Computed values

Calculations on Ga2Se3 (R3m, No. 160) with DD-r2SCANH with spin-orbit coupling yield a smallest vertical gap relative to the band gap Eg, both from DD-r2SCANH of 0.19 eV.

With DFT (r2SCAN), we obtain for Li2SrBi2 (I4/mmm, No. 139) a calculated density of 6.25 g/cm^3, a cohesive energy (E_coh) of 2.64 eV atom⁻¹ and a density of states at the Fermi level of 0.21 per eV per atom.

Calculations on CsRh2P2 (I4/mmm) with r2SCAN+rVV10 yield a cell volume per atom of 21.9 A^3/atom.

With DFT (r2SCAN), we obtain for NaLiCdO2 (I2_12_12_1, No. 24) an electron density-of-states effective mass of 0.38 m_e, a smallest principal value of the conduction-band effective mass tensor of 0.37 m_e, an effective electron mass mn* in the direction of largest mass of 0.40 m_e, an interband spacing to the next-higher band at the electron band edge of 4.57 eV, a hole DOS mass of 5.44 m_e and a minimum eigenvalue of the hole effective-mass tensor of 4.36 m_e.